DFT (LDA) run on PbCdBr₂I₂ (space group C2/m) finished: electron effective mass = 0.33 mₑ
DFT-PBEsol run on Al4PAs2Sb (space group P-42m) finished: electron effective mass = 0.18 mₑ
DFT (r2SCAN) run on K₃LiO₂ (space group Pn-3m) finished: electron effective mass = 0.45 mₑ
DFT (r2SCAN) run on CdHgIn2F10 (space group P-1) finished: electron effective mass = 0.48 mₑ
hybrid DFT (HSE06) run on YAsO₃ (space group R3m) finished: electron effective mass = 0.85 mₑ
GLLB-SC run on BaYTe2F (space group P4/mmm) finished: electron effective mass = 0.30 mₑ
DFT (r2SCAN) run on AgHg₂BS₄ (space group I-4) finished: electron effective mass = 0.11 mₑ
optPBE-vdW run on KRb₃Sr₄Bi₂As₂ (space group Imm2) finished: electron effective mass = 0.18 mₑ
DFT (r2SCAN) run on ZnGePAs (space group Cc) (remark: doubtful) finished: electron effective mass = 0.22 mₑ
DFT-PBEsol run on CuInBr₄ (space group I-4) finished: electron effective mass = 0.34 mₑ
DFT-PBEsol run on SrCaO₂ (space group Pnma) finished: electron effective mass = 0.41 mₑ
r2SCAN+D3(BJ)-ATM run on Mg2In2S2Se3 (space group P-3m1) finished: electron effective mass = 0.17 mₑ
hybrid DFT (HSE06) run on Ga5P3AsSb (space group R3m) finished: electron effective mass = 0.14 mₑ
DFT (r2SCAN) run on Hf₃TiRh₄Bi₄ (space group P-43m) finished: electron effective mass = 0.37 mₑ
rVV10 run on HfZrTi₂S₈ (space group P3m1) (remark: doubtful: the gap is so narrow that the bands may be inverted) finished: electron effective mass = 0.91 mₑ
DFT (r2SCAN) run on Sc₂SnSe₄ (space group Fd-3m) finished: electron effective mass = 0.69 mₑ